{"compound": "As2 Ga1 In3 Sb2", "space_group": "C2/m", "method": "PBEsol", "shortest nearest-neighbor distance [Å]": 2.728}
{"compound": "Al1 Pt1 Ru1 Zn1", "space_group": "F-43m", "system": "(110) surface, film 8.5 angstroms in thickness", "method": "r2SCAN", "work function Φ [eV]": 4.80}
{"compound": "W3MoGe2Si6", "space_group": "C2/m", "system": "Al substituting for Si (next to 3 Mo, 5 Si and 2 W), 1 in 18", "method": "r2SCAN+D3(BJ)-ATM", "DOS within ~0.4 eV of EF [states/eV per atom]": 0.170}
{"compound": "Ir1 Sr2 Zn1", "space_group": "R3m", "system": "Zr at the Sr position (site 1 of 2), site fraction 1/14", "method": "HSE06", "DOS within ~0.4 eV of EF [states/eV per atom]": 0.513}